Os₃W (P6₃/mmc, No. 194), (0001) surface plane, slab: large by RPBE => energy of nitrogen adsorption with the revised Perdew–Burke–Ernzerhof (RPBE) functional -1.34 eV, energy of oxygen adsorption with the revised Perdew–Burke–Ernzerhof (RPBE) functional -0.66 eV, nitrogen adsorption energy minus oxygen adsorption energy calculated with the RPBE functional -0.68 eV